With MACE-MPA-0 (machine-learned potential), we obtain for BaSrScTiO6 [F-43m] (remark: doubtful: the cell and its end members may not have kept one structure) a Ba2ScTiO6–Sr2ScTiO6 mixing energy (Fm-3m endmembers as reference) of 4.357 meV per atom.